Simulation summary

Hf2Sb in I4/mmm, (001) surface, 18.9 Å film; r2SCAN+rVV10; computed band gap 0.00 eV
MgCu2SiSSe3 in Cm; HSE12; computed band gap 2.62 eV
InNbZr2 in P4/mmm, No. 123, (110) face, thickness t = 12.4 Å; HSE12s+SOC; computed band gap 0.00 eV
Sn2ZnY, (100)-oriented film, about 9 Å thick, with germanium in place of the outermost tin; hybrid DFT (HSE06); computed band gap 0.00 eV